{"formula": "NiCu3Ru2W2", "sg": "Fmmm", "xc": "RPA@r2SCAN", "energy of mixing from WRuNi2 and WRuCu2 in the P4/mmm structure [meV/atom]": 1.279}